Calculated properties

clean Si₀.₅Ge₀.₅(100)-p(2×2) with buckled dimers, Si atom (in F3Si; bonded to 3 F, and to Ge of the surface) of reacted SiF4 (split into F3Si (on Ge) and F (on Si)), adsorbate coverage of 0.82 per nm²; r²SCAN on r²SCAN+rVV10 geometries (remark: one random arrangement of the alloy; other products may be lower); Bader charge of Si (ground state) 2.52 e; Bader charge of Si (with the core hole, counting its charge) 2.41 e; adsorbate's gain of Bader electrons with the core hole (which overstates the charge transfer) 0.75
pristine (10-10) facet of β-phase Si₃N₄, surface Si atom (bonded to 3 N; 0.2 Å below the adsorbate-free surface's top heavy atom) beside reacted BCl3 (split into BCl2 (on N) and Cl (on Si)), adsorbate coverage of 0.76 per nm²; r²SCAN on r²SCAN+rVV10 geometries (remark: other products may be lower); Bader charge of Si (ground state) 2.97 e; Bader charge of Si (with the core hole, counting its charge) 2.81 e